Simulation summary

## monoclinic Al6NAsSb4 (C2)
DFT-PBEsol results
DOS near EF (about ±0.4 eV): 0.184 states/eV per atom